At the DFT-LDA level, Ta3Te2 (space group I4/mmm) shows a density of states N(E) averaged over approximately E<sub>F</sub> ± 0.4 eV of 0.562 states/eV per atom.
At the HSE level, tetragonal Zn<sub>6</sub>Zr<sub>4</sub>NbTi (space group I4/mmm, no. 139) shows a density of states N(E) averaged over approximately E<sub>F</sub> ± 0.4 eV of 0.435 states/eV per atom, a Hill-averaged shear modulus G<sub>H</sub> of 45.28 GPa, an aggregate Young's modulus Y (VRH) of 120.3 GPa, a highest Γ-point phonon frequency of the simulation cell of 246.6 cm-1, a ν<sub>VRH</sub> of 0.329 and a longitudinal acoustic velocity (polycrystalline average) of 5.013 km s⁻¹.
According to SG4, monoclinic AuPd<sub>2</sub>Mg (space group C2/m, no. 12) has a density of states N(E) averaged over approximately E<sub>F</sub> ± 0.4 eV of 0.609 states/eV per atom.
According to optB88-vdW, trigonal MoZrN<sub>2</sub> (space group P312, no. 149) (in the TiMoN<sub>2</sub> lattice) has a density of states N(E) averaged over approximately E<sub>F</sub> ± 0.4 eV of 0.293 states/eV per atom.
At the LAK level, tetragonal Mn<sub>2</sub>C (space group I4/mcm, no. 140) shows a density of states N(E) averaged over approximately E<sub>F</sub> ± 0.4 eV of 0.496 states/eV per atom, a spin polarisation near the Fermi level of 10.37 % and a largest atomic spin magnetic moment of 2.928 μB.
At the rVV10 level, TiNi6P4 (space group P-6m2) shows a density of states N(E) averaged over approximately E<sub>F</sub> ± 0.4 eV of 0.714 states/eV per atom.
According to optB88-vdW, monoclinic La3Y2LuSb3Bi3 (space group Cm, #8) has a density of states N(E) averaged over approximately E<sub>F</sub> ± 0.4 eV of 0.175 states/eV per atom.
According to HSE, orthorhombic HgZn<sub>2</sub>Au<sub>6</sub>Pt<sub>3</sub> (space group Cmm2, no. 35) has a density of states N(E) averaged over approximately E<sub>F</sub> ± 0.4 eV of 0.245 states/eV per atom and an energy relative to the composition-weighted average of PtAu<sub>2</sub>Zn and PtAu<sub>2</sub>Hg in their P4mm forms of 13.81 meV/atom.
According to GGA-PBEsol, tetragonal Co<sub>6</sub>TaHfSc<sub>4</sub> (space group I4/mmm, no. 139) has a density of states N(E) averaged over approximately E<sub>F</sub> ± 0.4 eV of 0.720 states/eV per atom, a spin polarisation near the Fermi level of 10.27 % and a largest atomic spin magnetic moment of 0.592 μB.
According to HSE, monoclinic InWO<sub>4</sub> (space group P2<sub>1</sub>/c, no. 14) (-2.4% uniaxial deformation along [100]) has a density of states N(E) averaged over approximately E<sub>F</sub> ± 0.4 eV of 0.317 states/eV per atom, an energy relative to the unstrained structure of 3.280 meV/atom and a uniaxial tensile stress (negative in compression) of -3.613 GPa.
According to GGA-PBEsol, Mg3Hf2TiZr3Pd3 (space group Cmm2) (remark: doubtful: it relaxed to a cell whose proportions differ from the given one's by over 8%) has a density of states N(E) averaged over approximately E<sub>F</sub> ± 0.4 eV of 0.624 states/eV per atom, a Hill-averaged shear modulus G<sub>H</sub> of 43.35 GPa, an aggregate Young's modulus Y (VRH) of 112.8 GPa, a highest Γ-point phonon frequency of the simulation cell of 266.1 cm-1, an energy relative to the composition-weighted average of MgHfZrPd and MgTiZrPd in their P4mm forms of 7.755 meV/atom and a ν<sub>VRH</sub> of 0.302.
According to DFT-LDA, trigonal Pt<sub>4</sub>SnS<sub>3</sub>Se<sub>7</sub> (space group P3m1, no. 156) (remark: doubtful: it relaxed to a cell whose proportions differ from the given one's by over 8%) has a density of states N(E) averaged over approximately E<sub>F</sub> ± 0.4 eV of 0.266 states/eV per atom.
At the DFT-LDA level, Mg6Hf2ZrIn3 (space group C2/m) shows a density of states N(E) averaged over approximately E<sub>F</sub> ± 0.4 eV of 0.461 states/eV per atom.
According to r²SCAN, tetragonal CdFeRhSc (space group I-4m2, no. 119) (remark: doubtful: it relaxed to a cell whose proportions differ from the given one's by over 8%) has a density of states N(E) averaged over approximately E<sub>F</sub> ± 0.4 eV of 0.514 states/eV per atom, a spin polarisation near the Fermi level of -22.66 % and a largest atomic spin magnetic moment of 2.892 μB.
According to MS-PBEl, MnFeInGa (space group Pmmm) has a density of states N(E) averaged over approximately E<sub>F</sub> ± 0.4 eV of 0.473 states/eV per atom, a spin polarisation near the Fermi level of -4.06 % and a largest atomic spin magnetic moment of 3.265 μB.
According to HISS, Ir2ZnAl (space group I4/mmm) has a density of states N(E) averaged over approximately E<sub>F</sub> ± 0.4 eV of 0.182 states/eV per atom.
At the GAM level, tetragonal PtRhTi<sub>2</sub> (space group P4/mmm, no. 123) shows a density of states N(E) averaged over approximately E<sub>F</sub> ± 0.4 eV of 1.159 states/eV per atom.
According to DFT-LDA, tetragonal In<sub>2</sub>ZnY<sub>3</sub> (space group P4/mmm, no. 123) has a density of states N(E) averaged over approximately E<sub>F</sub> ± 0.4 eV of 0.653 states/eV per atom.
According to r2SCAN-L, tetragonal Be<sub>3</sub>Fe (space group P4/mmm, no. 123) (remark: not the ground state; doubtful: it relaxed to a cell whose proportions differ from the given one's by over 8%) has a density of states N(E) averaged over approximately E<sub>F</sub> ± 0.4 eV of 0.396 states/eV per atom and a largest atomic spin magnetic moment of 1.472 μB.
As measured, unstrained PdMn (CuAuI type, P4/mmm) has an ordered moment of 4.4 μB (for Mn, 298 K, neutron diffraction). According to r²SCAN, CuAu-I-type PdMn (biaxial ε<sub>∥</sub> = +0.5%, (001) plane) has a density of states N(E) averaged over approximately E<sub>F</sub> ± 0.4 eV of 0.320 states/eV per atom, a highest Γ-point phonon frequency of the simulation cell of 211.9 cm-1, a largest atomic spin magnetic moment of 4.253 μB, an energy relative to the unstrained structure of 0.269 meV/atom and an avg. in-plane stress (+ = tension) of 0.524 GPa.
According to GGA-PBEsol, Ta2Ru3 (space group Fmmm) has a density of states N(E) averaged over approximately E<sub>F</sub> ± 0.4 eV of 0.689 states/eV per atom.
At the HSE level, TiO (space group P-62m) shows a density of states N(E) averaged over approximately E<sub>F</sub> ± 0.4 eV of 0.078 states/eV per atom.
According to HSE, monoclinic ZrCaSb<sub>2</sub> (space group Cm, no. 8) has a density of states N(E) averaged over approximately E<sub>F</sub> ± 0.4 eV of 0.230 states/eV per atom.
According to DFT-LDA, orthorhombic Ga<sub>5</sub>InNPSb<sub>4</sub> (space group Pmm2, no. 25) has a density of states N(E) averaged over approximately E<sub>F</sub> ± 0.4 eV of 0.080 states/eV per atom.
At the r²SCAN level, tetragonal CdPt<sub>4</sub>Co (space group P4/mmm, no. 123) shows a density of states N(E) averaged over approximately E<sub>F</sub> ± 0.4 eV of 0.674 states/eV per atom, a spin polarisation near the Fermi level of -30.63 %, a highest Γ-point phonon frequency of the simulation cell of 245.9 cm-1 and a largest atomic spin magnetic moment of 2.251 μB.
At the BEEF-vdW level, monoclinic Ga<sub>3</sub>Mg<sub>6</sub>Si<sub>2</sub>Ge (space group C2, no. 5) (biaxial ε<sub>∥</sub> = -1.6%, (001) plane) shows a density of states N(E) averaged over approximately E<sub>F</sub> ± 0.4 eV of 0.218 states/eV per atom, an energy relative to the unstrained structure of 4.201 meV/atom and an avg. in-plane stress (+ = tension) of -2.163 GPa.
At the r2SCAN+D3(BJ) level, Pt3RhCu2Al6 (space group I4mm) (-2% biaxial strain in the (001) plane) shows a density of states N(E) averaged over approximately E<sub>F</sub> ± 0.4 eV of 0.335 states/eV per atom, an energy relative to the unstrained structure of 5.558 meV/atom and an avg. in-plane stress (+ = tension) of -2.655 GPa.
According to HSE, tetragonal In<sub>5</sub>B<sub>2</sub>Sb<sub>7</sub> (space group I-4m2, no. 119) has a density of states N(E) averaged over approximately E<sub>F</sub> ± 0.4 eV of 0.069 states/eV per atom.
At the rSCAN level, TaMo3Se7Te (space group P3m1) (at 3 GPa) shows a density of states N(E) averaged over approximately E<sub>F</sub> ± 0.4 eV of 0.216 states/eV per atom.
At the rVV10 level, trigonal Zr<sub>3</sub>HfSe<sub>6</sub>Te<sub>2</sub> (space group P3m1, no. 156) (biaxial ε<sub>∥</sub> = -0.75%, (0001) plane) shows a density of states N(E) averaged over approximately E<sub>F</sub> ± 0.4 eV of 0.251 states/eV per atom, an energy relative to the unstrained structure of 1.157 meV/atom and an avg. in-plane stress (+ = tension) of -0.848 GPa.
According to HSE, monoclinic Ni<sub>4</sub>Co<sub>4</sub>RuCu (space group P2/m, no. 10) (remark: doubtful: the cell isn't fully relaxed) has a density of states N(E) averaged over approximately E<sub>F</sub> ± 0.4 eV of 0.306 states/eV per atom, a spin polarisation near the Fermi level of -25.97 %, a largest atomic spin magnetic moment of 2.190 μB and an energy relative to the composition-weighted average of RuCo<sub>2</sub>Ni<sub>2</sub> and CuCo<sub>2</sub>Ni<sub>2</sub> in their R-3m forms of 12.09 meV/atom.
According to r²SCAN, orthorhombic Co<sub>2</sub>LuLaSi<sub>2</sub> (space group Imma, no. 74) (remark: doubtful: two programs disagree under PBEsol) has a density of states N(E) averaged over approximately E<sub>F</sub> ± 0.4 eV of 0.468 states/eV per atom.